Computed values

[rev-vdW-DF2] elementary step RhO(CH2CHCHCH2)* + * → Rh(CH2CHCHCH2)* + O* on Rh(100): breaking Rh-O bond distance at the TS = 2.48 angstrom, rigid-slab imaginary frequency at the first-order saddle point, given as a positive number = 89 cm^-1, transition-state net Bader charge of the adsorbate = -0.75 e, ΔZPE‡ (forward) = 0.00 eV